Simulation summary

| formula | system | method | remark | result |
|---|---|---|---|---|
| metathesis reaction MoOF4 + Al(CH3)3 → MoO(CH3)F3 + Al(CH3)2F in the gas phase | - | CCSD(T)//ωB97X-D3(BJ) | not checked against measurements | enthalpy change of the reaction at 298 K -91.8 kJ/mol |
| the gas-phase reaction Cu(acac)2 → Cu(acac)(CH3) + CH3C(O)CHCO | acac: acetylacetonate | ωB97M-V//PBE0-D3(BJ) | not checked against measurements | reaction enthalpy ΔrH at T = 298 K 258.8 kJ/mol |
| the gas-phase ligand exchange TiCl4 + AlI3 → TiCl3I + AlClI2 | - | PBE0-D3(BJ)//ωB97X-D3(BJ) | not checked against measurements | enthalpy change of the reaction at 298 K 1.9 kJ/mol |
| gas-phase protolysis Pt(MeCp)(CH3)3 + CH3OH → Pt(CH3O)(MeCp)(CH3)2 + CH4 | - | PW6B95-D3(BJ)//ωB97X-D3(BJ) | the same calculation in ωB97M-V missed its lab check on transition metals' reaction enthalpies | enthalpy change of the reaction at 298 K 17.2 kJ/mol |
| the gas-phase reaction Si(NEt2)4 + HF → SiF(NEt2)3 + HNEt2 | - | ωB97M(2)//PBE0-D3(BJ) | not checked against measurements | reaction enthalpy ΔHr at T = 298 K -100.1 kJ/mol |
| gas-phase reaction iPr-dad → CH3CH(CH3)NCHCHNCHCH3 + CH3 | iPr-dad: 1,4-diisopropyl-1,4-diazabutadiene | r2SCAN-D4//PBE0-D3(BJ) | - | reaction enthalpy ΔrH at T = 298 K 246.6 kJ/mol |
| gas-phase reaction CHCCHCCCHCHO → CHCCHCCCHCO + H | - | CCSD(T)//PBE0-D3(BJ) | not checked against measurements | reaction enthalpy ΔrH at T = 298 K 316.1 kJ/mol |
| gas-phase reaction CH3CH(CH3)CH3 → CH3C(CH2)CH3 + H2 | - | r2SCAN-D4//PBE0-D3(BJ) | not checked against measurements | reaction enthalpy ΔrH at T = 298 K 120.3 kJ/mol |
| the gas-phase ligand exchange Ga(CH3)3 + AlH(CH3)2 → GaH(CH3)2 + Al(CH3)3 | - | PBE0-D3(BJ)//ωB97X-D3(BJ) | not checked against measurements | enthalpy change of the reaction at 298 K -12.0 kJ/mol |
| gas-phase reaction BH3 → BH + H2 | - | ωB97M-V//PBE0-D3(BJ) | not checked against measurements | reaction enthalpy ΔrH at T = 298 K 353.9 kJ/mol |
| gas-phase reaction SiI3OCH(CH3)2 → SiI2OCH(CH3)2 + I | - | CCSD(T)//PBE0-D3(BJ) | not checked against measurements | reaction enthalpy ΔrH at T = 298 K 294.0 kJ/mol |
| gas-phase reaction SiH2Br2 + H2O → SiHBr2(OH) + H2 | - | PBE0-D3(BJ) | - | reaction enthalpy ΔHr at T = 298 K -87.6 kJ/mol; molar reaction entropy Δ_rS_m at 298 K and 1 bar -24 J/(mol K) |
| metathesis reaction Ga(C2H5)3 + AlCl3 → Ga(C2H5)2Cl + Al(C2H5)Cl2 in the gas phase | - | r2SCAN-D4//ωB97X-D3(BJ) | not checked against measurements | enthalpy change of the reaction at 298 K -14.8 kJ/mol |
| gas-phase silylation reaction NbBr5 + Si2H6 → Nb(SiH3)Br4 + SiH3Br | - | ωB97M-V//ωB97X-D3(BJ) | not checked against measurements | enthalpy change of the reaction at 298 K -11.3 kJ/mol; ΔG_rxn (100 °C, 1 bar) -14.6 kJ/mol; ΔG_rxn (200 °C, 1 bar) -15.1 kJ/mol; ΔG_rxn (300 °C, 1 bar) -15.6 kJ/mol; ΔG_rxn (400 °C, 1 bar) -16.1 kJ/mol |
| the gas-phase ligand exchange MoF6 + TiCl4 → MoClF5 + TiCl3F | - | CCSD(T)//ωB97X-D3(BJ) | not checked against measurements | enthalpy change of the reaction at 298 K 9.8 kJ/mol |
| gas-phase silylation reaction MoOCl4 + SiHCl3 → MoO(SiCl3)Cl3 + HCl | - | r2SCAN-D4//ωB97X-D3(BJ) | not checked against measurements | enthalpy change of the reaction at 298 K 57.3 kJ/mol |
| gas-phase reaction AsH2(SMe) → AsH + MeSH | - | CCSD(T)//PBE0-D3(BJ) | not checked against measurements | reaction enthalpy ΔHr at T = 298 K 164.6 kJ/mol |
| the gas-phase reaction AlMe2(OiPr) + H2O → AlMe2(OH) + iPrOH | - | PBE0-D3(BJ) | not checked against measurements | reaction enthalpy ΔHr at T = 298 K 1.2 kJ/mol; molar reaction entropy Δ_rS_m at 298 K and 1 bar 27 J/(mol K) |
| reaction of SiH2Cl2 with CH3OH to form SiHCl2OCH3 and H2 in the gas phase | - | ωB97M-V//ωB97X-D3(BJ) | - | enthalpy change of the reaction at 298 K -110.1 kJ/mol; ΔG_rxn (100 °C, 1 bar) -94.7 kJ/mol; ΔG_rxn (200 °C, 1 bar) -90.6 kJ/mol; ΔG_rxn (300 °C, 1 bar) -86.7 kJ/mol; ΔG_rxn (400 °C, 1 bar) -83.1 kJ/mol |
| the gas-phase oxidative addition Ru(CO)4 + CH3CH2I → Ru(C2H5)I(CO)4 | - | ωB97M-V//ωB97X-D3(BJ) | this method missed its lab check on transition metals' reaction enthalpies | enthalpy change of the reaction at 298 K -165.1 kJ/mol; ΔG_rxn (100 °C, 1 bar) -98.2 kJ/mol; ΔG_rxn (200 °C, 1 bar) -79.8 kJ/mol; ΔG_rxn (300 °C, 1 bar) -61.5 kJ/mol; ΔG_rxn (400 °C, 1 bar) -43.3 kJ/mol |
| the gas-phase protolysis Ni(CH2CHCH2)2 + N2H4 → Ni(CH2CHCH2)(NH2NH) + CH3CHCH2 | - | r2SCAN-D4//ωB97X-D3(BJ) | the same calculation in ωB97M-V missed its lab check on transition metals' reaction enthalpies | enthalpy change of the reaction at 298 K 12.4 kJ/mol |
| oxidative addition Cu(acac)(g) + H2(g) → CuH2(acac)(g) | acac: acetylacetonate | ωB97M-V//ωB97X-D3(BJ) | this method missed its lab check on transition metals' reaction enthalpies; a species has a lower, rearranged form; a species is a high-lying triplet, not what would really form | enthalpy change of the reaction at 298 K 254.5 kJ/mol; ΔG_rxn (100 °C, 1 bar) 287.0 kJ/mol; ΔG_rxn (200 °C, 1 bar) 296.0 kJ/mol; ΔG_rxn (300 °C, 1 bar) 305.0 kJ/mol; ΔG_rxn (400 °C, 1 bar) 313.9 kJ/mol |
| metathesis reaction Hf(CH3O)4 + Si2H6 → HfH(CH3O)3 + CH3OSiH2SiH3 in the gas phase | - | PBE0-D3(BJ)//ωB97X-D3(BJ) | not checked against measurements | enthalpy change of the reaction at 298 K 82.7 kJ/mol |
| reaction of TiF4 with HCl to form TiClF3 and HF in the gas phase | - | r2SCAN-D4//ωB97X-D3(BJ) | the same calculation in ωB97M-V missed its lab check on transition metals' reaction enthalpies | enthalpy change of the reaction at 298 K 29.2 kJ/mol |